| crystal | functional | remark | length of the breaking I-H bond in the transition state [angstrom] | transition-state H–O distance for the bond being formed [angstrom] | ν‡ (magnitude of the imaginary frequency, fixed slab) [cm^-1] | ZPVE correction to the forward barrier height [eV] |
|---|---|---|---|---|---|---|
| the reaction HI* + O* → OH* + I* on Si/Ti-terminated Ti5Si3(0001) | rev-vdW-DF2 | the program warned about an electronic state; the barrier may be far too high, as the path may not begin at the reactant's lowest pose | 1.69 | 1.71 | 295 | -0.01 |